crystal & system & theory & remark & result \\
\hline
In2O3 in the Ia-3 structure with 3.12% substitution of In by Mn (9.5×10²⁰ cm⁻³) & periodic supercell, dopant charge state q = 0, site next to 6 O, undoped r2SCAN cell parameters, site point group 2, SOC not included & TASK on r2SCAN geometries & not checked against measurements; another form is close in energy, and other methods may prefer it & magnetic moment per impurity atom 4 μ_B; local magnetization on Mn 3.96 μ_B; magnetization on the sites adjacent to Mn -0.17 μ_B \\
SiGe (F-43m) with 6.25% of the Si atoms replaced by Mn (1.5×10²¹ cm⁻³) & ordered alloy, neutral dopants in a periodic supercell, undoped r2SCAN lattice parameters, without SOC & LAK on r2SCAN geometries & not checked against measurements; its carriers are neither clearly free nor bound & magnetic moment per impurity atom 3 μ_B; local magnetization on Mn 3.74 μ_B; magnetization on the sites adjacent to Mn -0.53 μ_B \\
Mn-substituted InP (F-43m, 3.12% Mn occupancy on the In site, 6.1×10²⁰ cm⁻³) & neutral dopants repeated periodically, r2SCAN-rVV10 lattice constants of the undoped host, site symmetry -43m, SOC neglected & TASK on r2SCAN geometries & not checked against measurements & magnetic moment per impurity atom 4.01 μ_B; local magnetization on Mn 4.24 μ_B; magnetization on the sites adjacent to Mn -0.28 μ_B \\
Ge-substituted AlSb (F-43m, 3.12% Ge occupancy on the Al site, 5.4×10²⁰ cm⁻³) & neutral dopants in a periodic supercell, lattice constants fixed at the undoped r2SCAN+rVV10 values, without SOC & TASK on r2SCAN geometries & not checked against measurements & magnetic moment per impurity atom 0.87 μ_B; local magnetization on Ge 0.14 μ_B; magnetization on the sites adjacent to Ge 0.34 μ_B \\
diamond:Tl (Fd-3m host, 1.56% Tl occupancy of the C sites, 2.8×10²¹ dopants per cm³) & periodic charge-neutral doping, pristine r2SCAN lattice constants, SOC not included & TASK on r2SCAN geometries & not checked against measurements & magnetic moment per impurity atom 0.97 μ_B; local magnetization on Tl 0.16 μ_B; magnetization on the sites adjacent to Tl 0.38 μ_B \\
Cu-substituted ZnTe (F-43m, 3.12% Cu occupancy on the Zn site, 5.6×10²⁰ cm⁻³) & neutral dopants in a periodic supercell, lattice constants fixed at the undoped r2SCAN+rVV10 values, without SOC & TASK on r2SCAN geometries & not checked against measurements & magnetic moment per impurity atom 0.40 μ_B; local magnetization on Cu 0.09 μ_B; magnetization on the sites adjacent to Cu 0.11 μ_B \\
AlP (F-43m) with Si on 1.56% of the P sites (3.8×10²⁰ cm⁻³) & periodic array of neutral dopants, at the undoped r2SCAN lattice, site symmetry -43m, no spin-orbit coupling & LAK on r2SCAN geometries & not checked against measurements; another form is close in energy, and other methods may prefer it; its carriers are neither clearly free nor bound & magnetic moment per impurity atom 0.99 μ_B; local magnetization on Si 0.14 μ_B; magnetization on the sites adjacent to Si 0.07 μ_B \\
V-doped InGaZnO4 (R3m, 11.1% of Zn sites substituted, 1.4×10²¹ cm⁻³) & layered Ga/Zn ordering, periodically repeated neutral impurities, r2SCAN lattice of the pure host crystal, spin-orbit coupling not included & TASK on r2SCAN geometries & not checked against measurements & magnetic moment per impurity atom 2.02 μ_B; local magnetization on V 2.00 μ_B; magnetization on the sites adjacent to V -0.14 μ_B \\
α-Ga2O3 (R-3c) with W/(W+Ga) = 3.12% (1.3×10²¹ cm⁻³) & neutral dopant array, unrelaxed cell (undoped r2SCAN lattice), site symmetry 3, SOC off & LAK on r2SCAN geometries & not checked against measurements & magnetic moment per impurity atom 3 μ_B; local magnetization on W 2.30 μ_B; magnetization on the sites adjacent to W 0.14 μ_B \\
C-substituted AlSb (F-43m, 3.12% C occupancy on the Al site, 5.4×10²⁰ cm⁻³) & periodic supercell, dopant charge state q = 0, undoped r2SCAN+rVV10 cell parameters, site point group -43m & r2SCAN meta-GGA & not checked against measurements; the moment in the relaxation may come from a coarse k-mesh & magnetic moment per impurity atom 0.18 μ_B \\
GaAs (F-43m) with Zr on 1.56% of the Ga sites (3.4×10²⁰ cm⁻³) & periodic array of neutral dopants, at the undoped r2SCAN lattice, no spin-orbit coupling & r2SCAN meta-GGA & not checked against measurements; dopant states pin the Fermi level, so the carrier count is an estimate & magnetic moment per impurity atom 0.93 μ_B; local magnetization on Zr 0.48 μ_B; magnetization on the sites adjacent to Zr -0.04 μ_B \\
α-Ga2O3 (R-3c) with Nb/(Nb+Ga) = 6.25% (2.6×10²¹ cm⁻³) & periodic charge-neutral doping, pristine r2SCAN lattice constants, SOC not included & r2SCAN meta-GGA & not checked against measurements; dopant states pin the Fermi level, so the carrier count is an estimate & magnetic moment per impurity atom 1.93 μ_B; local magnetization on Nb 1.45 μ_B; magnetization on the sites adjacent to Nb 0.06 μ_B \\
Re-doped InGaZnO4 (R3m, 11.1% of Zn sites substituted, 1.4×10²¹ cm⁻³) & crystal whose Ga and Zn sit in distinct layers, charge-neutral dopants in a periodic supercell, lattice of the undoped host from r2SCAN, local symmetry 1, spin-orbit omitted & LAK on r2SCAN geometries & not checked against measurements; another form is close in energy, and other methods may prefer it & magnetic moment per impurity atom 3.97 μ_B; local magnetization on Re 3.00 μ_B; magnetization on the sites adjacent to Re 0.41 μ_B \\
α-Ga2O3 (R-3c) with W/(W+Ga) = 6.25% (2.6×10²¹ cm⁻³) & periodic charge-neutral doping, pristine r2SCAN lattice constants, SOC not included & HSE06 on r2SCAN geometries & not checked against measurements & magnetic moment per impurity atom 3 μ_B; local magnetization on W 2.32 μ_B; magnetization on the sites adjacent to W 0.10 μ_B \\
β-Ga2O3:Ce (C2/m, [Ce] = 6.3×10²⁰ cm⁻³, on 1.67% of Ga sites) & neutral impurity under periodic boundary conditions, site surrounded by 6 O, cell held at the undoped r2SCAN lattice, without spin-orbit coupling & LAK on r2SCAN geometries & not checked against measurements; dopant states pin the Fermi level, so the carrier count is an estimate & magnetic moment per impurity atom 0.83 μ_B; local magnetization on Ce 0.85 μ_B; magnetization on the sites adjacent to Ce -0.04 μ_B \\
2H-WSe2 (P63/mmc) with 12.5% of the W atoms replaced by V (2.0×10²¹ cm⁻³) & layered bulk crystal, periodic neutral dopants, pristine r2SCAN+rVV10 cell, no SOC & r2SCAN on r2SCAN+rVV10 geometries & not checked against measurements & magnetic moment per impurity atom 0.58 μ_B; local magnetization on V 0.51 μ_B; magnetization on the sites adjacent to V -0.07 μ_B \\